formula  symmetry  case  theory  result
ZrBr3  P63/mcm  +2.4% biaxial strain in the (11-20) plane, other dimensions held  r2SCAN+D3(BJ)  avg. NN distance r_NN 2.704 angstrom; smallest first-neighbour distance of zirconium 2.703 angstrom; d_max from Zr to its first coordination shell 2.705 angstrom
Sn2GeC  Pm, no. 6  -  PBE  E_f 0.53 eV atom⁻¹
FeBr2  -  2D form  r²SCAN  density of states within about 0.2 eV of the Fermi energy 0.874 states/eV per atom; spin polarization around the Fermi energy -100 %; maximum site-projected spin moment 3.584 μB
Co2Si  I4/mmm, no. 139  on the lattice of Pt2Si  PBE  Drude plasma frequency for light polarized along c 4.764 eV; ρ_0λ averaged over transport directions 6.848 10⁻¹⁶ Ω m²; ab-plane ρ × λ 6.947 10⁻¹⁶ Ω m²; ρλ along the c-axis 6.659 10⁻¹⁶ Ω m²
half-Heusler FeTaSb  -  +1% biaxial strain in the (001) plane, other dimensions held  PBEsol  avg. NN distance r_NN 2.567 angstrom; smallest first-neighbour distance of tantalum 2.567 angstrom; d_max from Ta to its first coordination shell 2.567 angstrom
B11 AgZr  -  -  r²SCAN  density of states within about 0.2 eV of the Fermi energy 0.539 states/eV per atom; average band velocity magnitude at E_F 5.049 10⁵ m/s
ZnCd2MgO4  P3m1, no. 156  -  PBEsol  E_f -1.49 eV atom⁻¹
MoCrN2  P-3m1, no. 164  -  MACE-MPA-0 (machine-learned potential)  bulk modulus B_0 411 GPa